{"compound": "Mg4PtSn3", "space_group": "P4/mmm", "method": "r²SCAN", "bulk modulus K [GPa]": 58}
{"compound": "Mn4TaW", "space_group": "P-3m1", "method": "r²SCAN", "bulk modulus K [GPa]": 127}
{"compound": "As4Cu4Sr3", "space_group": "P-3m1", "method": "r²SCAN", "bulk modulus K [GPa]": 66}
{"compound": "MnMoS4", "space_group": "P-6m2", "method": "r2SCAN+rVV10", "bulk modulus K [GPa]": 48}
{"compound": "CHf3N2", "space_group": "P-3m1", "method": "r²SCAN", "bulk modulus K [GPa]": 266}
{"compound": "Cu2O4Sb2Se2Y", "space_group": "I4/mmm", "method": "r2SCAN+rVV10", "bulk modulus K [GPa]": 78}
{"compound": "Ga6Sr5", "space_group": "Cmmm", "method": "r²SCAN", "bulk modulus K [GPa]": 35}
{"compound": "CeInPt4", "space_group": "F-43m", "method": "r²SCAN", "bulk modulus K [GPa]": 178}